DFT results

formula  space group  system  method  remark  result  experimental value
KBiO3  Pn-3  neutral K vacancy (3-fold site), 60-atom cell  HISS  doubtful: the k-mesh, or the interpolation on it, may be too coarse  calculated widest gap near the Fermi level 2.440 eV  undoped KBiO3 (phase not stated): band gap 2.04 eV
TeS  P212121  -  r²SCAN+D3(BJ)-ATM  -  calculated widest gap near the Fermi level 1.135 eV; calculated gap between filled and empty levels 1.135 eV  -
Sc4In2AlN7  C2/m  -  DFT (LDA)  -  calculated widest gap near the Fermi level 0.872 eV; calculated gap between filled and empty levels 0.872 eV  -
vanadium pentoxide  No. 9  -  PBEsol+U  -  calculated widest gap near the Fermi level 2.004 eV; calculated gap between filled and empty levels 2.004 eV  V2O5 (Pmmn): band gap 2.3 eV
Sn2Si5  No. 12  -  hybrid DFT (HSE06)  -  calculated widest gap near the Fermi level 0.628 eV; calculated gap between filled and empty levels 0.628 eV  -
YSeF  P63/mmc  -  DSH  -  calculated widest gap near the Fermi level 3.123 eV; calculated gap between filled and empty levels 3.123 eV  -
thortveitite-type indium disilicate  -  Ag_{In}, site fraction 1/6  hybrid DFT (HSE06)  -  calculated widest gap near the Fermi level 2.345 eV; calculated gap between filled and empty levels 1.869 eV; net spin moment of the cell 2 μB; largest spin moment on one atom 0.877 μB  -
SbFeO2F2  No. 15  -  hybrid DFT (HSE06)  -  calculated widest gap near the Fermi level 2.405 eV; calculated gap between filled and empty levels 2.405 eV; largest spin moment on one atom 4.214 μB  -
AlSc2YN4  No. 166  Al_{Y}^0, 32-atom supercell  hybrid DFT (HSE06)  -  calculated widest gap near the Fermi level 1.389 eV; calculated gap between filled and empty levels 1.389 eV  -
ordered Ga0.25Al0.75As  No. 121  Zn_{Al} (site 1 of 2), site fraction 1/15  WC  -  calculated widest gap near the Fermi level 1.319 eV; calculated gap between filled and empty levels 0.000 eV  undoped Ga0.25Al0.75As (alloy, F-43m): band gap 2.0 eV (300 K, indirect, Schottky barrier photoresponse)
Al2Ga2InN5  No. 44  In_{Ga}^0, 30-atom supercell  MVS  -  calculated widest gap near the Fermi level 2.514 eV; calculated gap between filled and empty levels 2.514 eV  -
Cd4SSe2Te  No. 28  In_{Cd} (next to 1 S, 1 Se and 2 Te), site fraction 1/16  hybrid DFT (HSE06)  -  calculated widest gap near the Fermi level 1.121 eV; calculated gap between filled and empty levels 0.000 eV  -
Y2CaSe4  No. 10  Y_{Ca}^0, 28-atom supercell  hybrid DFT (HSE06)  -  calculated widest gap near the Fermi level 1.750 eV; calculated gap between filled and empty levels 0.000 eV  -
RuLuNaH6  No. 216  V_{Na}^0, 36-atom supercell  hybrid DFT (HSE06)  -  calculated widest gap near the Fermi level 3.086 eV; calculated gap between filled and empty levels 0.000 eV; net spin moment of the cell 1 μB; largest spin moment on one atom 0.220 μB  -
MoSTe  -  W substituting for Mo (8-fold site) in a sheet, 1 in 12  r²SCAN+rVV10  -  calculated widest gap near the Fermi level 1.290 eV; calculated gap between filled and empty levels 1.290 eV  -
Ca3MnNiO6  R-3c  -  DFT-PBEsol  not the ground state  calculated widest gap near the Fermi level 0.868 eV; calculated gap between filled and empty levels 0.868 eV  -
HfSiO4  I41/amd  Na substituting for Hf, 1 in 6  mBJ  -  calculated widest gap near the Fermi level 4.151 eV; calculated gap between filled and empty levels 0.000 eV  undoped HfSiO4 (amorphous): band gap 6.0 eV
Cd2Hg2ZnS5  I-4m2  -  hybrid DFT (HSE06)  -  calculated widest gap near the Fermi level 1.526 eV; calculated gap between filled and empty levels 1.526 eV  -
Te2Se  R3m  P substituting for Se, 1 in 16  rVV10  -  calculated widest gap near the Fermi level 0.276 eV; calculated gap between filled and empty levels 0.000 eV  -
Cs2NaMnH6  P-3m1  -  hybrid DFT (HSE06)  doubtful  calculated widest gap near the Fermi level 2.463 eV  -
2H-tin disulfide  No. 164  Mn_{Sn}, site fraction 1/9  hybrid DFT (HSE06)  -  calculated widest gap near the Fermi level 1.485 eV; calculated gap between filled and empty levels 1.485 eV; net spin moment of the cell 3 μB; largest spin moment on one atom 3.533 μB  undoped SnS2 (P-3m1): band gap 2.17 eV
CuCeCsS3  No. 63  La_{Ce}, site fraction 1/6  hybrid DFT (HSE06)  -  calculated widest gap near the Fermi level 1.794 eV; calculated gap between filled and empty levels 0.000 eV  -
Cd2SeTe  Cm  -  DFT (r2SCAN)  -  calculated widest gap near the Fermi level 0.934 eV; calculated gap between filled and empty levels 0.934 eV  -
Li2ThTl2S4  C2/m  Cl substituting for S (next to 1 Li), 1 in 16  hybrid DFT (HSE06)  -  calculated widest gap near the Fermi level 2.550 eV; calculated gap between filled and empty levels 0.000 eV  -
Pb3O4  P42/mbc  -  DD-r²SCANH  -  calculated widest gap near the Fermi level 2.656 eV; calculated gap between filled and empty levels 2.656 eV  band gap 2.14 eV (red lead)
ferroelectric lithium niobate  -  S_{O}, site fraction 1/24  r²SCAN0  doubtful: the cell isn't fully relaxed  calculated widest gap near the Fermi level 4.252 eV; calculated gap between filled and empty levels 4.252 eV  undoped LiNbO3 (R3c): band gap 4.0 eV (approximate)
actinium oxybromide  No. 129  Se_{Br}, 6.25% Se-doped  DD-r²SCANH  -  calculated widest gap near the Fermi level 3.293 eV; calculated gap between filled and empty levels 2.598 eV; net spin moment of the cell 1 μB; largest spin moment on one atom 0.705 μB  -
La3MnAlS7  P63  -  HSEsol  not the ground state  calculated widest gap near the Fermi level 2.579 eV; calculated gap between filled and empty levels 2.579 eV; largest spin moment on one atom 4.490 μB  -
SrRaBr4  No. 166  -  hybrid DFT (HSE06)  -  calculated widest gap near the Fermi level 5.242 eV; calculated gap between filled and empty levels 5.242 eV  -
LiZnBO3  P-1  neutral O vacancy (site 5 of 6), 48-atom cell  hybrid DFT (HSE06)  -  calculated widest gap near the Fermi level 4.333 eV; calculated gap between filled and empty levels 4.333 eV  -
InMgCl3  No. 221  V_{Cl}^0, 40-atom supercell  hybrid DFT (HSE06)  -  calculated widest gap near the Fermi level 3.375 eV; calculated gap between filled and empty levels 0.000 eV  -
chalcopyrite cadmium silicon phosphide  -  Mo_{Cd}, site fraction 1/10  SOGGA11  doubtful  calculated widest gap near the Fermi level 0.409 eV  undoped CdSiP2 (chalcopyrite, I-42d): band gap 2.2 eV (0 K)